[r²SCAN+rVV10] tetragonal (P42/nmc) phase of HfO2 doped with Ba on 3.12% of cation sites, with 1.56% of the O sites vacant for charge compensation, clamped to the polar phase's (111) plane at +3% biaxial strain, in its own lowest orientation, one quasi-random Hf31BaO63 cell (remark: the tetragonal cell is distorted, and is tetragonal only on average): mean Ba charge state from Bader partitioning, positive for electron loss = 1.54 e, mean Hf charge state from Bader partitioning, positive for electron loss = 2.73 e, mean O charge state from Bader partitioning, positive for electron loss = -1.37 e